Simulation summary

Q: What does PET-MAD-S 1.6 (machine-learned potential) give for anti-CdCl2-type Cs2O (-1.5% (0001) biaxial strain) (remark: doubtful: it relaxed to a cell whose proportions differ from the given one's by over 8%)?
A: The E_strain is 0.711 meV atom⁻¹ and the average of the two in-plane principal stresses (tension taken as positive) is -0.236 GPa.

Q: What does DFT-PBE give for Hf2ZrNbO8 [Pmm2] (-1.5% uniaxial strain along [100])?
A: The E_strain is 1.957 meV atom⁻¹ and the uniaxial stress (+ tensile, − compressive) is -3.638 GPa.

Task: estimate the GFN1-xTB (tight binding) result for Al4SbAs3 [P-43m] (+3% [001] uniaxial strain, lateral dimensions fixed).
Answer: E_strain 5.537 meV atom⁻¹ and uniaxial stress (+ tensile, − compressive) 2.569 GPa

Q: What does PET-MAD-S 1.6 (machine-learned potential) give for CaF2-type CoSi2 ([001]–[110] shear strain: +3%)?
A: The E_strain is 3.009 meV atom⁻¹ and the τ is 2.597 GPa.

Q: What does PET-MAD-S 1.6 (machine-learned potential) give for AgP2 [P21/c] (-2% biaxial strain in the (001) plane)?
A: The E_strain is 4.717 meV atom⁻¹ and the average of the two in-plane principal stresses (tension taken as positive) is -2.036 GPa.

Q: What does MACE-MPA-0 (machine-learned potential) give for SnGe2SiO8 [C2/m] (-0.5% (001) biaxial strain)?
A: The E_strain is 0.597 meV atom⁻¹ and the average of the two in-plane principal stresses (tension taken as positive) is -1.939 GPa.

Q: What does DFT-PBE give for AgBiCrMoO8 [I-4] (-2% (110) biaxial strain)?
A: The E_strain is 3.539 meV atom⁻¹ and the average of the two in-plane principal stresses (tension taken as positive) is -2.188 GPa.

Task: estimate the DFT (LDA) result for 2H-WSe2 (-2.4% (0001) biaxial strain).
Answer: E_strain 18.41 meV atom⁻¹ and average of the two in-plane principal stresses (tension taken as positive) -6.474 GPa

Task: estimate the EAM (force field) result for FePtNi4 [P3m1] (-0.5% (0001) biaxial strain).
Answer: E_strain 0.618 meV atom⁻¹ and average of the two in-plane principal stresses (tension taken as positive) -1.741 GPa

Task: estimate the SevenNet-0 (machine-learned potential) result for La2RuAlO6 [I4/m] (+1% biaxial strain in the (001) plane, other dimensions held).
Answer: E_strain 2.764 meV atom⁻¹ and average of the two in-plane principal stresses (tension taken as positive) 3.561 GPa

Q: What does DFT-PBEsol give for zinc-blende ZnS [F-43m] (+1.5% [111] uniaxial strain, lateral dimensions fixed)?
A: The E_strain is 1.679 meV atom⁻¹ and the uniaxial stress (+ tensile, − compressive) is 2.111 GPa.

Task: estimate the PET-OMAD-S (machine-learned potential) result for LuZr [Cm] (-2.4% uniaxial strain along [010]).
Answer: E_strain 3.840 meV atom⁻¹ and uniaxial stress (+ tensile, − compressive) -2.155 GPa

Q: What does DFT-PBEsol give for TaNb3As2Bi2 [Cm] (-1.5% (010) biaxial strain)?
A: The E_strain is 4.687 meV atom⁻¹ and the average of the two in-plane principal stresses (tension taken as positive) is -2.645 GPa.

Q: What does PET-OMAD-S (machine-learned potential) give for TiSO5 [Pnma] (+1.6% biaxial strain in the (001) plane)?
A: The E_strain is 3.671 meV atom⁻¹ and the average of the two in-plane principal stresses (tension taken as positive) is 2.695 GPa.

Task: estimate the Tersoff (force field) result for bromellite (BeO) (+3% [0001] uniaxial strain, lateral dimensions fixed).
Answer: E_strain 9.992 meV atom⁻¹ and uniaxial stress (+ tensile, − compressive) 14.09 GPa

Task: estimate the DFT-PBEsol result for B20 CoSi [P213] (+2.4% biaxial strain in the (111) plane, other dimensions held).
Answer: E_strain 19.89 meV atom⁻¹ and average of the two in-plane principal stresses (tension taken as positive) 12.01 GPa

Task: estimate the PET-OMat-S (machine-learned potential) result for HfWTi2O8 [Cmmm] (-3% [100] uniaxial strain, lateral dimensions fixed).
Answer: E_strain 15.87 meV atom⁻¹ and uniaxial stress (+ tensile, − compressive) -15.23 GPa

Q: What does PET-OMat-S (machine-learned potential) give for In2Ga5As2Sb5 [Cm] ((100) in-plane biaxial strain of +1%, no out-of-plane cell relaxation)?
A: The E_strain is 1.913 meV atom⁻¹ and the average of the two in-plane principal stresses (tension taken as positive) is 1.009 GPa.

Task: estimate the PET-OMat-S (machine-learned potential) result for FeCoPtNi [Pmmm] (+2% (001) biaxial strain).
Answer: E_strain 7.851 meV atom⁻¹ and average of the two in-plane principal stresses (tension taken as positive) 4.840 GPa

Q: What does PET-OMat-S (machine-learned potential) give for Cd2ZnS2Se [P3m1] ([0001]–[1-100] shear strain: +6.75%)?
A: The E_strain is 6.187 meV atom⁻¹ and the τ is 1.158 GPa.

Q: What does GFN1-xTB (tight binding) give for brookite TiO2 (-1.5% [010] uniaxial strain, lateral dimensions fixed)?
A: The E_strain is 1.681 meV atom⁻¹ and the uniaxial stress (+ tensile, − compressive) is -3.767 GPa.

Task: estimate the PET-OMat-S (machine-learned potential) result for TiSi2C3 [I-4m2] (+1% (001) biaxial strain).
Answer: E_strain 2.228 meV atom⁻¹ and average of the two in-plane principal stresses (tension taken as positive) 3.080 GPa

Task: estimate the PET-OMat-S (machine-learned potential) result for NbWMo [P3m1] (-3% (0001) biaxial strain).
Answer: E_strain 29.24 meV atom⁻¹ and average of the two in-plane principal stresses (tension taken as positive) -9.794 GPa

Task: estimate the GFN1-xTB (tight binding) result for GeSi2 [Cm] (+2% uniaxial strain along [100], other dimensions held).
Answer: E_strain 3.810 meV atom⁻¹ and uniaxial stress (+ tensile, − compressive) 2.603 GPa